Calculated properties

With PBEsol, we obtain for TaNb3BC3 in Cm an electronic density of states near the Fermi level (within about 0.4 eV) of 0.352 states/eV per atom, a Voigt–Reuss–Hill shear modulus of 149.3 GPa, a VRH-averaged elastic modulus E of 383.3 GPa, a Γ-point frequency of the computational cell's topmost phonon branch of 649.0 cm^-1, a VRH Poisson's ratio of 0.283 and a polycrystalline longitudinal sound velocity of 7.120 km/s.
Calculations on AgKTe in P4/nmm with r2SCAN (remark: without LO-TO splitting) yield a highest optical phonon frequency at Γ of 131 cm^-1.
Calculations on Cu2CrS4 in P-42m with rVV10 yield an average volume per atom of 20.5 Å3/atom.
With PBEsol, we obtain for GdPb3 in R-3m a total magnetic moment per atom of 1.70 μ_B/atom.
With PET-OMat-S (machine-learned potential), we obtain for FePtIrTi in Pmmm a lowest Γ-point phonon frequency excluding acoustic modes (imaginary reported as negative) of 101.0 cm^-1.
Calculations on Al$_2$InAs$_2$Sb in Imm2 with N12 yield an average volume per atom of 26.0 Å3/atom.
Calculations on In$_2$ZnHf in C2/m with r2SCAN yield an average volume per atom of 19.7 Å3/atom.
With SG4, we obtain for BaCaLaNbO6 in Cm (remark: doubtful: it includes the strain energy of another functional's geometry) a formation energy referenced to the C2/m phases of Ba$_2$LaNbO$_6$ and Ca$_2$LaNbO$_6$ of 11.40 meV atom⁻¹.
Calculations on CdZn$_5$S$_2$Se$_4$ in P1 with LDA yield an electron band mass of 0.10 m_e.
Calculations on Au$_3$Cu$_2$Ca in P6/mmm (lattice parameters set to CaCu$_2$Zn$_3$ values) with vdW-DF2 yield a computed band-gap energy of 0.00 eV.
With vdW-DF2, we obtain for CdHg2Zn2Se5 in I-4m2 (-1% biaxial strain in the (001) plane) a computed band-gap energy of 0.00 eV.
With PBEsol, we obtain for CdSb2 in Pna21 an incompressibility of 38 GPa.